Simulation summary

CrH6Sc2(111) surface (Fm-3m, no. 225) (t_film = 15.0 Å) was studied in r²SCAN, where its electron affinity χ equals 2.21 eV.
A nanosheet of BrCaO (C2/m, no. 12) (1L nanosheet) was studied in HSE06+D3, where its electron affinity χ equals 3.46 eV.
Within LAK, orthorhombic zinc tin nitride(010) surface (Pna21, no. 33) (t_film = 10.1 Å) is found to have an electron affinity χ of 4.82 eV.
Within GGA-PBEsol, zinc diarsenide(001) surface (P43212, no. 96) (t_film = 14.5 Å) is found to have an electron affinity χ of 3.67 eV.